When TiO2 (P3121) is calculated with DFT-r2SCAN, the energy of formation is -3.2 eV per atom. In experiments on TiO2 (rutile, P42/mnm), the formation enthalpy is -218 kcal/mol (298 K).